{"compound": "GeSb2Se2Te2", "space_group": "R3m", "system": "+2% [11-20] uniaxial strain, lateral dimensions fixed", "method": "rev-vdW-DF2", "mean distance to the nearest neighbour [Å]": 2.877, "shortest distance from Te to its first shell of neighbours [Å]": 2.817, "longest distance from Te to its first shell of neighbours [Å]": 3.200}
{"compound": "ReO3-type WO3", "system": "-1% biaxial strain parallel to (001)", "method": "GW (G0W0@PBE)", "computed smallest direct gap [eV]": 2.246, "measured": "unstrained WO3 (P21/c): smallest direct gap 3.5 eV (direct optical gap, photoelectrochemical)"}
{"compound": "MgZn5Se3Te3", "space_group": "P3m1", "system": "+1.12% shear strain between [11-20] and [0001]", "method": "GGA-PBEsol", "hole mass (harmonic mean over directions) [m_e]": 0.241, "energy relative to the unstrained cell [meV/atom]": 0.175, "shear stress [GPa]": 0.193}
{"compound": "SnZnO2", "space_group": "P3m1", "method": "r²SCAN", "volume [Å³/atom]": 16.2}